formula; system; method; remark; result
bare, unpassivated (110) GaAs; "O atom (bonded to Ga and As of the surface; accepting an H bond from O) of reacted H2O2 (split into H2O (on Ga) and O (on As and Ga)), at a coverage of 0.74/nm²"; r2SCAN+rVV10; other products may be lower; "d(O–Ga_surf) 1.82 Å; d(O–As_surf) 1.87 Å; H-to-acceptor distance in the hydrogen bond received from oxygen 1.66 Å; vertical offset Δz from the highest non-H atom of the pre-adsorption surface 0.5 Å"
amorphous InGaZnO4 with 6.9 OH per nm²; "surface O atom (bonded to Ga, and to W of the adsorbate; 0.5 Å below the adsorbate-free surface's top heavy atom) beside the adsorbed product of the step O-H* + O-W(NtBu)2(NMe2)* → (O)2W(NtBu)2* + HNMe2 (earlier: W(NtBu)2(NMe2)2 binds at O-H and loses NMe2 as HNMe2), coverage 0.86 per nm²"; r2SCAN+rVV10; "one small patch, and a learned potential made the glass; the surface is metastable, as it has a lower form; the product may have lower forms"; "internuclear distance of the oxygen-gallium bond 1.84 Å; d(O–W_ads) 1.87 Å"
bare (010) β-Ga2O3; "surface O atom (bonded to Ga, and to Mo of the adsorbate; 1.0 Å above the adsorbate-free surface's top heavy atom) beside reacted MoF6 (split into F4Mo (on Ga and O) and 2 × F (on Ga)), at a coverage of 0.73/nm²"; r2SCAN+rVV10; "the surface is metastable, as it has a lower form; other products may be lower"; "internuclear distance of the oxygen-gallium bond 1.96 Å; d(O–Mo_ads) 1.75 Å"